[DFT-r2SCAN] InGaZnO4 (amorphous, low density, 5.24 g/cm³), Zn atom (bonded to 4 O at 1.87 to 2.10 Å), undefected host, quenched structure no. 6 (remark: such values missed their lab check; a learned potential made the glass; the sign means little, as η is near 1): nuclear quadrupole coupling constant C_Q of ⁶⁷Zn = 29.9 MHz, ηQ = 0.99